Simulation summary

Nb-doped SnO2 (P42/mnm, 6.25% of Sn sites substituted, 1.7×10²¹ cm⁻³), neutral dopants on a regular lattice, r2SCAN cell of the dopant-free crystal, SOC off; HSE06 on r2SCAN geometries (remark: not checked against measurements); share of the conduction band edge on Nb 6.5 %; spin splitting of the conduction band edge (minority minus majority) -0.023 eV
H atom transfer from adsorbed CH2NH to the Si-terminated (112) surface of tetragonal WSi2, leaving CHNH*; harmonic transition-state theory on rev-vdW-DF2 (remark: this method missed its lab check on barriers); log10 of the forward rate constant in s⁻¹ (200 °C) 2.3; log10 of the forward rate constant in s⁻¹ (300 °C) 4.2; log10 of the forward rate constant in s⁻¹ (400 °C) 5.5; log10 of the backward rate constant in s⁻¹ (300 °C, per site at unit coverages) 5.1; log10 of the reaction probability per collision from the gas (300 °C) 0.0
HfBr4 adsorbed at the a-Si3N4 surface with 4.3 nm⁻² NH2 and 4.3 nm⁻² NH, molecularly adsorbed at 0.86 per nm²; RPBE-D3//r2SCAN+rVV10 (remark: not checked against measurements; one small patch, and a learned potential made the glass; the surface is metastable, as it has a lower form; at best metastable, as a reacted form is lower in r2SCAN+rVV10); adsorption energy (negative if bound) -1.86 eV
B2* dissociation into 2 B* on the Si-terminated IrSi(011) surface (lattice parameters b < a < c); optB88-vdW//rev-vdW-DF2 (remark: not checked against measurements); reaction energy (each species adsorbed separately) 0.84 eV
zinc-blende aluminum arsenide (space group F-43m, cubic), interstitial B atom (B(i)); DD-RSH-CAM (remark: a lower state may be missing; this method missed its lab check); lowest stable charge -1 e
reaction RhCp(CO)2* → Rh(cyclo[CCHCHCHCH])(CO)2* + H* on Rh(111) precovered with 1.3 (Cp) per nm², simulation cell of 1.57 nm² in the surface plane; harmonic transition-state theory on RPBE//rev-vdW-DF2 (remark: it may split as it lands; the barrier may be too high, as the path starts above the reactants' lowest state; may be too fast, as any rise to the separated fragments isn't counted); log10 of the forward rate constant in s⁻¹ (200 °C) 1.8; log10 of the forward rate constant in s⁻¹ (300 °C) 3.7; log10 of the forward rate constant in s⁻¹ (400 °C) 5.0
compacted SiO2 glass, one Xe atom; r2SCAN+rVV10 (remark: not checked against measurements; the glass is a bond-switching model); barrier to permeation (highest point of the easiest path through the glass, relative to the free gas, median over 5 cells) 4.49 eV; barrier to permeation with zero-point energy (highest point of the easiest path through the glass, relative to the free gas, median over 5 cells) 4.50 eV; barrier to diffusion (highest point of the easiest path through the glass, relative to the lowest site, median over 5 cells) 3.88 eV; barrier to diffusion with zero-point energy (highest point of the easiest path through the glass, relative to the lowest site, median over 5 cells) 3.88 eV
hydroxylated m-HfO2(001) [7.6 bridging OH nm⁻², 5.7 OH nm⁻² → F], reaction OH(surface) + 1/2 F2(g) → F(surface) + 1/2 O2(g) + 1/2 H2(g), lateral cell area of 1.05 nm²; rev-vdW-DF2//r2SCAN+rVV10 (remark: not checked against measurements); mean reaction energy (from zero up to this coverage) -0.64 eV
amorphous In-Ga-Zn oxide (In:Ga:Zn = 2:1:3), O atom (neighbours Zn at 1.93 Å (which has 4 O), Zn at 1.96 Å (4 O), Zn at 2.00 Å (4 O), In at 2.29 Å (5 O); 2.48 Å from the defect) at an O vacancy (charge +2; the missing O was bonded to 1 In, 1 Ga and 2 Zn; nearest metals Zn at 2.1 Å, Zn at 2.1 Å, In at 2.4 Å, Ga at 2.6 Å and In at 3.0 Å); HSE06 on r2SCAN geometries (remark: such values missed their lab check; a learned potential made the glass); quadrupole coupling C_Q of ¹⁷O -1.36 MHz; field-gradient asymmetry η 0.81
Mo/N-terminated β-Mo2N(001) with adsorbed Mo(HF)NF; optB88-vdW//rev-vdW-DF2 (remark: the same calculation in rev-vdW-DF2 missed its lab check; some starts fell apart, so it may be short-lived); formation energy (against Mo(s), HF(g), NH3(g) and H2(g)) -1.24 eV
Si2N2O (space group Cmc21), O on N's site next to interstitial H, charge +1, spin 1/2, about C1 symmetry, nucleus: O with 2 Si at 1.61 to 1.62 Å, 2.42 Å from the atom with the most spin; r2SCAN on HSE06 geometries (remark: this charge is never the stable one; in a test radical the isotropic part was over 25% off the all-electron value); isotropic ¹⁷O hyperfine coupling a -19.8 MHz; axial ¹⁷O hyperfine coupling b (A∥ = a + 2b) -4.27 MHz
oxygen vacancy in amorphous In–Ga–Zn–O (In:Ga:Zn = 2:3:1), site-averaged value; HISS (remark: a learned potential made the glass; not checked against measurements; in r2SCAN it would probably ionise first at most sites; a larger cell would probably lower r2SCAN's barrier at most sites); lowest single-hop barrier (charge 0, the vacancy moves) 2.23 eV
interstitial O in amorphous InGaZnO4 of low density (4.75 g/cm³), at a site where it rests at charge 0 as a peroxide ion, with O bonded to Ga at 1.84 Å, and O bonded to Zn at 1.90 Å, In at 2.18 Å; HSE06 (relaxed in HSE06) (remark: a learned potential made the glass; not checked against measurements, and a related check on crystals missed; one site in one model); transition level below conduction band (0/-1) 0.57 eV; transition level below conduction band (-1/-2) 1.34 eV; transition level above valence band (0/-2) 1.67 eV; transition level above valence band (0/-1) 2.06 eV; transition level above valence band (-1/-2) 1.28 eV
transition state of the gas-phase reaction HfCpCl3 + SiH3OSiOSiH3 → Hf(SiCl(OSiH3)2)CpCl2, singlet path, step 2 of 2; second reactant: a molecular model of a twofold Si, which is a silylene; surface modeled: silica; ωB97X-D3(BJ) (remark: another of the model's groups binds in the highest saddle, which may lie too low); Hf-Cl distance (bond that the reaction breaks) 3.19 Å; Hf-Cl Mayer bond order (bond that the reaction breaks) 0.20; Hf-Si distance (bond that the reaction forms) 2.65 Å; Hf-Si Mayer bond order (bond that the reaction forms) 0.84; Si-Cl distance (bond that the reaction forms) 2.14 Å; Si-Cl Mayer bond order (bond that the reaction forms) 0.96
wurtzite aluminum nitride (space group P6_3mc, hexagonal), Sb incorporated on the Al sublattice (SbAl), -2 charge state, 1 × 10²⁰ defects per cm³, excluding scattering by free carriers, isotropic average; r2SCAN + T-matrix and Boltzmann transport (remark: this method missed its lab check on dopants that give free carriers); lattice thermal conductivity at 300 K (with only the defect's mass change) 140 W/(m K)
an O vacancy near the interface of amorphous Al2O3 on amorphous InGaZn4O7, 2.6 Å into the amorphous InGaZn4O7 from interface 2, total charge 0, reaction: the O vacancy + H2 → 2 H on its cations; r2SCAN+rVV10 + transition-state theory with a kT/h prefactor (remark: one path at one site in one model; not checked against measurements); log10 of the zero-point-corrected reverse rate per second (at 125 °C) -1.5; log10 of the zero-point-corrected reverse rate per second (at 400 °C) 4.6